{"formula": "α-cristobalite SiO2(101) with 4.9 single silanols per nm²", "case": "band of the bend of OH bonded to Si (mixed with the Si-O stretch of OH bonded to Si; the lower in wavenumber of 2 such; one mode per cell) at the reacting site after the step O-HfCl3* + H2O2 → O-HfCl2(OOH)* + HCl (earlier: HfCl4 binds at O-H and loses Cl as HCl), 1.6 nm² cell", "xc": "HSE06-D3(BJ)", "remark": "such values missed their lab check in r2SCAN+rVV10; the product may have lower forms", "harmonic wavenumber [cm-1]": 880}
{"formula": "GaN", "sg": "P63mc", "case": "recoiling N atom, wurtzite structure, bonded to 4 Ga, 192-atom cell at 0 K, kicked about 3° off [11-20], 38° from pointing at a bonded neighbour, on a line that passes 0.2 Å from the N atom 3.2 Å ahead, one trajectory after a recoil of 15.7 eV", "xc": "RPBE on r²SCAN geometries", "remark": "not checked against measurements", "energy stored in the relaxed damage [eV]": 7.01}
{"formula": "monoclinic hafnium oxide", "case": "tellurium atom occupying an oxygen lattice site (TeO), charge +1, spin 1/2, on the O site with 3 Hf at a mean 2.08 Å, about C1 symmetry, nucleus: Hf with 6 O at 2.02 to 2.29 Å and 1 Te at 2.68 Å, 2.68 Å from the atom with the most spin", "xc": "DD-PBE0 on HSE06 geometries", "remark": "this charge is never the stable one; the isotropic part lacks core polarization", "isotropic ¹⁷⁷Hf hyperfine coupling a [MHz]": 95.0, "axial ¹⁷⁷Hf hyperfine coupling b (A∥ = a + 2b) [MHz]": 12.0}
{"formula": "short-circuited Pt(111)/wurtzite AlN(0001)/Pt(111) capacitor", "case": "8 cation planes thick, fcc Pt strained to fit the film, abrupt single-domain model, with 1 N added for each outermost cation at its top interface", "xc": "PBEsol on r²SCAN+rVV10 geometries", "remark": "not checked against measurements; an electrode reconstructed; such voltages were far off in lab checks, mostly with the wrong sign", "built-in voltage (top electron barrier minus bottom, at zero displacement field) [V]": -0.29}